First-principles data

In the lab, NbSi2 (P6222) shows a formation enthalpy of -32.1 kcal/mol, or -0.464 eV/atom (298 K). With DFT-PBEsol, we obtain for C40 NbSi2 [No. 180] a formation energy from the elements of -0.66 eV atom⁻¹.
Calculations on Hg3S2O6 [P-1] with rev-vdW-DF2 yield a formation energy from the elements of -0.89 eV atom⁻¹.
Measurements on HfO2 (phase not stated) find a formation enthalpy of -271.1 kcal/mol, or -3.919 eV/atom (298 K). With PBE0, we obtain for rutile HfO2 a formation energy from the elements of -3.62 eV atom⁻¹.
With DFT (r2SCAN), we obtain for Sn4As [R-3m] a formation energy from the elements of 0.08 eV atom⁻¹.